First-principles data

optPBE-vdW run on HfFe5 [F-43m] finished: calculated band gap = 0.0 eV
PET-OMat-S (machine-learned potential) run on ZrIn₂Si (zirconium indium silicide) [I4/mmm] finished: volume = 21 Å³ per atom
r²SCAN run on HgZn₃Te₂S₂ [Cm] finished: mean electron mass = 0.12 electron masses
PET-OMat-S (machine-learned potential) run on Mo₂Ru₂CN [Pm] finished: shear modulus (Hill average) = 125.4 GPa, Young's modulus (Hill average) = 327.8 GPa, Poisson's ratio (Hill average) = 0.307, longitudinal speed of sound in a polycrystal = 6.704 km/s, transverse speed of sound in a polycrystal = 3.540 km/s, elastic Debye temperature = 520.3 K
LDA run on Ca₄AsSeSCl [I4̄m2], under uniaxial strain of -1% in the [100] direction finished: calculated smallest direct gap = 1.269 eV
PET-OMat-S (machine-learned potential) run on TaBiO₅ (tantalum bismuth oxide) [C2/c] (remark: without LO-TO splitting) finished: top optical phonon = 876 cm⁻¹
GGA-PBEsol run on Hf₄CN₃ [P3̄m1] finished: volume = 12 Å³ per atom
HSE run on CrBiO₄ (chromium bismuth oxide) [C2/c] (remark: doubtful: it relaxed to a cell whose proportions differ from the given one's by over 8%) finished: volume = 14 Å³ per atom
WC run on BaAgO₂ (barium silver oxide) [P4/mmm] finished: volume = 17 Å³ per atom
r²SCAN run on Co₃Ga₂Ge (cobalt gallium germanide) [Cmmm] finished: volume = 12 Å³ per atom
r²SCAN run on CaAg₂ intermetallic [Imma] finished: calculated band gap = 0.0 eV
PET-MAD-S 1.6 (machine-learned potential) run on Zr₃NbN₄ (zirconium niobium nitride) [Pm3̄m] finished: highest zone-centre vibration of the computed cell = 472.0 cm⁻¹
HSE run on Rb₂NaBaF₆ (rubidium sodium barium fluoride) [Fm3̄m] finished: volume = 21 Å³ per atom
HSE run on Pb₄S₃Te [Cmmm] finished: density = 7.652 g/cm³, mean distance to the nearest neighbour = 3.007 Å, lattice constant a = 8.642 Å, lattice constant b = 12.23 Å, lattice constant c = 4.322 Å, mean distance from S to its 6 nearest neighbours = 3.025 Å
r2SCAN+SOC run on Ta₄NbMoC₃ (tantalum niobium molybdenum carbide) [P3m1] finished: volume = 14 Å³ per atom
r²SCAN run on ScGeSe3 [Cmc21] finished: density of states within about 0.2 eV of the Fermi level = 0.232 states/eV per atom
GGA-PBEsol run on Mg2SrO3 [P-3m1] (remark: without LO-TO splitting) finished: top optical phonon = 581 cm⁻¹
r2SCAN+D3(BJ) run on Zr₆Si₂P [P6̄2m] finished: density of states within about 0.2 eV of the Fermi level = 0.288 states/eV per atom
OFR2 run on Ta₄RhCu intermetallic [Cmmm] finished: calculated band gap = 0.0 eV
GGA-PBEsol run on CuCdHgAs2O8 [P1] finished: mean electron mass = 0.33 electron masses
WC run on TiNb₃Ru intermetallic [R3m] finished: density of states within about 0.4 eV of the Fermi level = 0.932 states/eV per atom
r²SCAN run on GaAlAsSb [R3m] finished: lattice constant a = 4.186 Å, lattice constant c = 41.03 Å, density = 4.694 g/cm³, mean distance to the nearest neighbour = 2.524 Å, shortest distance from Sb to its first shell of neighbours = 2.599 Å, longest distance from Sb to its first shell of neighbours = 2.670 Å
HSE run on AgPbCl₃ (silver lead chloride) [Pm] finished: highest zone-centre vibration of the computed cell = 218.7 cm⁻¹
MS2 run on Cs₂CuInCl₆ (cesium copper indium chloride) [Fm3̄m] finished: density of states within about 0.2 eV of the Fermi level = 0.207 states/eV per atom
GGA-PBEsol run on Ca₂AgIn intermetallic [P4/mmm] (remark: without LO-TO splitting) finished: top optical phonon = 178 cm⁻¹
r²SCAN run on Rb2LiIrF6 [Fm-3m] finished: volume = 14 Å³ per atom
TASK run on Al3P2As [P3m1] finished: calculated smallest direct gap = 3.525 eV
GGA-PBEsol run on LiRh₂Al intermetallic [Fm3̄m] (remark: without LO-TO splitting) finished: top optical phonon = 466 cm⁻¹
HSE run on Ga₂GeSe [I4̄2d], at p = 4 GPa finished: calculated band gap = 1.5 eV
HSE run on CsK4CuO2S [P4/mmm], on the lattice of RbK4CuO2S finished: calculated smallest direct gap = 2.799 eV
GGA-PBEsol run on InGa₃PAs₃ [R3m], under uniaxial strain of +3% in the [11̄00] direction, other dimensions fixed finished: lowest optical phonon at the zone centre (negative if imaginary) = 41.44 cm⁻¹
HSEsol run on PdCo₈ intermetallic [I4/mmm], (001) in-plane biaxial strain of +3%, no out-of-plane cell relaxation (remark: doubtful: the cells may be in different spin or electronic states, so their differences needn't come from the stated change) finished: net moment = 1.8 μB per atom